Simulation summary

r²SCAN, initial state alone predicts that SiTe2 [P2_1/c] (element: Si) has a mean initial-state estimate of the Si 2p3/2 binding energy of 100.11 eV and a range of the initial-state estimates of Si 2p3/2 over the sites of 0.04 eV.